At the TPSS level, Ga2AlNSb2 (space group P3m1) (remark: doubtful: it includes the strain energy of another functional's geometry) shows an E_form of 0.16 eV atom⁻¹. According to r2SCAN, trigonal Mo3IrPtAl3 (space group P3, #143) (ordered P3 structure with 50% unlike-atom pairs) has an E_form of -0.27 eV atom⁻¹. According to r²SCAN+D3(BJ), tetragonal SbPTe (space group P4/nmm, #129) has an E_form of 0.31 eV atom⁻¹. As measured, CdAl2O4 (phase not stated) has a formation enthalpy of -458.8 kcal/mol (298 K). At the PBEsol level, rhombohedral CdAl2O4 (space group R3m, #160) shows an E_form of -2.46 eV atom⁻¹. At the r²SCAN-L level, orthorhombic NiAu5In2 (space group Pmm2, #25) (remark: doubtful: it includes the strain energy of another functional's geometry) shows an E_form of -0.07 eV atom⁻¹. According to mBEEF, hexagonal CsTaCl3 (space group P63/mmc, #194) (remark: doubtful: it includes the strain energy of another functional's geometry) has an E_form of -1.35 eV atom⁻¹. At the HSE06 level, trigonal B6PBi3Sb2 (space group P3m1, #156) shows an E_form of 0.53 eV atom⁻¹. According to GAM, hexagonal TaCu3Al2 (space group P63/mmc, #194) has an E_form of -0.06 eV atom⁻¹.